First-principles data

Formula  Space group  Functional  Result
Pd2CrO6  P-1  r2SCAN+rVV10  band gap pressure coefficient -10.2 meV/GPa; computed volume deformation potential of the band gap a<sub>V</sub> 0.52 eV; computed dE_g^dir/d ln V 0.36 eV; fractional change in magnetic moment per fractional change in volume 0.06; bulk modulus B 50.8 GPa
NbCs<sub>3</sub>Te<sub>2</sub>S<sub>2</sub>  Fmm2  r2SCAN+rVV10  ratio of bulk to shear moduli (K/G) 2.92; longitudinal wave velocity 2.29 km s⁻¹; transverse sound velocity 1.11 km s⁻¹; Debye velocity 1.25 km s⁻¹; Debye temperature θ<sub>D</sub> 107 K; minimal lattice thermal conductivity (k<sub>min</sub>) 0.21 W/(m K)
MnAg<sub>2</sub>LaCl<sub>8</sub>  P-1  r2SCAN+U+rVV10  electron occupation of the 4d subshell per silver atom 9.9; VBM-referenced center of mass of the occupied Ag 4d partial DOS -1.61 eV; electron occupation of the 5d subshell per lanthanum atom 1.5; electron occupation of the 4f subshell per lanthanum atom 0.2; VBM-referenced center of mass of the occupied La 4f partial DOS -1.90 eV; electron occupation of the 3d subshell per manganese atom 5.1
Pd<sub>8</sub>Mn<sub>2</sub>S  P4/mmm  r²SCAN  C<sub>abs</sub>/V of a small sphere in water (400–700 nm) 15 μm²/μm³; C<sub>abs</sub>/V of a small sphere in water (700–1350 nm) 4.8 μm²/μm³